Calculated properties

Calculations on a neutral C interstitial in MoSiC2 in P63mc (32-atom cell, from the pure elements) with PBEsol (remark: doubtful: it includes the strain energy of another functional's geometry) yield a formation energy E_f of 1.82 eV. With WC, we obtain for a (001) film of Ba2SnO4 (about 13 Å thick) an EA of 1.26 eV. With PBE, we obtain for Pd2TeS3 in P2_1, #4 an average DOS within approximately ±0.4 eV of the Fermi level of 0.594 states/eV per atom. With PBEsol, we obtain for a 2D sheet of In6Te5S (remark: doubtful: it includes the strain energy of another functional's geometry) a ΔE_mix vs. isostructural 2D InTe and 2D InS of 7.591 meV atom⁻¹.